Si4As3NO2 (P1, triclinic) by B3LYP => calculated E_gap 2.55 eV
Bi2SeO6(110) slab (Ccce, orthorhombic), 5.3 Å film by r²SCAN+D3(BJ)-ATM => calculated E_gap 3.52 eV
Ba3Au4(100) slab (Immm, orthorhombic), 10.9 Å film by DFT-HSE06 => E_vac − EF 2.90 eV
MnPt3Cu(001) slab (Cmcm, orthorhombic), 7.7 Å film by HSE12s (remark: not the ground state; doubtful: it includes the strain energy of another functional's geometry) => surface energy γ 1.78 J/m2
Ba3Pd2Ga2(100) slab (Immm, orthorhombic), 10.9 Å film by TASK => E_vac − EF 1.98 eV
HfTiZrS3Se3 (R3, rhombohedral) by GLLB-SC => directionally averaged hole effective mass (harmonic mean) 0.309 m₀
InSbS4 (P2/m, monoclinic), sheet, 1 layer by rev-vdW-DF2 => cleaving energy 0.30 J/m2
Pb2SnS2Se (P1), Cl substituting for Se (next to 3 Pb and 3 Sn), 1 in 6 by DFT-HSE06 (remark: doubtful: it includes the strain energy of another functional's geometry) => substitution energy E_sub 0.05 eV
PbNbO3 (Pm-3m), neutral Pb vacancy, 40-atom cell by TPSS => N(E) within ~0.4 eV of EF 0.321 states/eV per atom
SrIrNiZn(11-20) slab (R3m, rhombohedral), 6.3 Å film by HSEsol (remark: doubtful: it includes the strain energy of another functional's geometry) => surface energy γ 1.49 J/m2
Ta3Pd (Cmmm), (100) surface, 3.4 Å film by DFT-HSE06 => N(E) within ~0.2 eV of EF 0.715 states/eV per atom
HfW2TiO8 (Imm2, orthorhombic), neutral Hf antisite on the W site (site 1 of 2), 36-atom cell by DFT-PBEsol => N(E) within ~0.4 eV of EF 0.330 states/eV per atom
Be2HgZn3S6(100) slab (C2, monoclinic), 11.1 Å film by DFT (LDA) (remark: doubtful: it includes the strain energy of another functional's geometry) => surface energy γ 0.80 J/m2
FePd8(110) slab (I4/mmm, tetragonal), 11.6 Å film by r²SCAN+rVV10 => E_vac − EF 4.97 eV
zinc (Zn) (R-3m, rhombohedral), substitutional Cd impurity (site 1 of 2), 16.7% Cd by DFT-PBEsol => N(E) within ~0.4 eV of EF 0.266 states/eV per atom
Ag2CdSnS3Se (Cm, monoclinic) by DFT-PBEsol => bulk modulus B0 59 GPa
CaMg5La4(101) slab (P4/mmm, tetragonal), 15.4 Å film by DFT-PBEsol => surface energy γ 0.90 J/m2
YRuAl11 (C2/m, monoclinic) by r²SCAN+SOC => N(E) within ~0.4 eV of EF 0.388 states/eV per atom
Al6SbPAs4 (Cm, monoclinic) by DFT-HSE06 => calculated E_gap 1.88 eV
Zn4SeSTe2 (I-4) by Stillinger-Weber (force field) => vt (polycrystal) 2.524 km/s, Debye temperature from elastic wave velocities 288.4 K
BaYLiSe3 (P21/m) by PET-OMAD-S (machine-learned potential) => bulk modulus B0 41 GPa
Mg2Ir3Zn3 (Amm2), neutral Ir vacancy (site 1 of 2), 24-atom cell, from the pure elements by DFT-HSE06 (remark: doubtful: it includes the strain energy of another functional's geometry) => E_f 0.96 eV
ZrTiAg(101) slab (P4/nmm, tetragonal), 9.7 Å film by DFT (LDA) (remark: doubtful: it includes the strain energy of another functional's geometry) => surface energy γ 2.02 J/m2
Ni2SbTe3 (P-3m1, trigonal), substitutional Mn impurity at the Ni site (next to 6 Te), 1 in 12 by OFR2 (remark: doubtful: it includes the strain energy of another functional's geometry) => substitution energy E_sub 0.20 eV